Computed values

According to r2SCAN, bismuth at the hafnium position in zircon-type hafnium silicate (in its lowest form at each charge) (remark: not checked against measurements) has a defect relaxation volume for q = 0 of 8.7 Å³. At the ωB97M-V//ωB97X-D3(BJ) level, the gas-phase ion-pair formation e⁻ + Zr(NH2)2(NMe2) → Zr(NH2)(NMe2)⁺ + NH2⁻ + e⁻ (remark: not checked against measurements) shows a thermochemical reaction threshold ΔE(0 K) of 9.48 eV. According to transition-state theory on RPBE with r²SCAN+rVV10's prefactor, a single Ru adatom on Ta(110) with Sb in a quarter of its top layer (remark: not checked against measurements; probably depends on the cell's size; the added element's arrangement is assumed) has a single-path hopping rate in the most favorable direction at 25 °C of 2.2e-05 s⁻¹, a single-path hopping rate in the most favorable direction at 100 °C of 0.061 s⁻¹, a single-path hopping rate in the most favorable direction at 250 °C of 500 s⁻¹ and a single-path hopping rate in the most favorable direction at 400 °C of 75000 s⁻¹. At the CCSD(T) with measured sublimation enthalpies level, the reaction RhH(PF3)4(g) + 23/2 CH3CH(CH3)OH(g) → Rh(s) + 23/2 CH3C(CH3)O(g) + 4 PH3(g) + 12 HF(g) shows an enthalpy of reaction at 298 K of 14.31 eV. According to optB88-vdW//rev-vdW-DF2, CH<sub>2</sub>(a) → CH(a) + H(a) on the Ru(10-15) facet (remark: not checked against measurements) has a ΔE<sub>r</sub> (each adsorbed species calculated separately) of -0.56 eV. At the RPBE ΔSCF on r²SCAN+rVV10 geometries level, a Cl atom (in AlCl; bonded to Al) of reacted AlCl3 (split into AlCl (on W) and 2 × Cl (on W)) on clean W(110) surface (coverage 0.88 per nm²) (remark: not checked against measurements; other products may be lower; a charge-transfer final state, so the main line may lie higher) shows a ΔBE(Cl 2p3/2) vs. Cl bonded to Al in AlCl<sub>3</sub>(g) (adsorbate-free surface work function Φ added) of -2.89 eV. At the r²SCAN+rVV10 with PBEsol's Born charges and ε∞ level, a superlattice of alternating (111) layers of perovskite SrTiO<sub>3</sub> and CaHfO<sub>3</sub> (1 and 1 cation planes in turn, stress-free, space group Pc, pseudocubic axes a ≤ b ≤ c, single domain at 0 K and fixed strain) (remark: this method missed its lab check; the cell is polar, so this may be a frozen ferroelectric's response; omits the quantum motion that keeps real SrTiO3 non-polar) shows an average static dielectric constant of 47.0, a static dielectric constant perpendicular to the layers of 46.1, a static relative permittivity along the a axis of 49.9, a b-axis static dielectric constant of 45.6 and a static k value in the c direction of 45.6. At the PBEsol on r²SCAN geometries level, the SISF on (111) in Au1 Cu3 in Pm-3m (with a shift of 1/3[-1-12], under 2% compressive biaxial strain in the plane) (remark: the same calculation in r2SCAN missed its lab check) shows a fault energy per unit area of 44.5 mJ/m².